DFT results

DFT (PBEsol) run on Al₀.₇₅Sc₀.₂₅N in the layered hexagonal phase constrained to stay flat, with As replacing 8.33% of the anions, stress-free, one quasi-random Al36Sc12N44As4 cell (remark: not checked against measurements) finished: a lattice parameter = 3.461 angstrom, unit-cell parameter c = 4.412 angstrom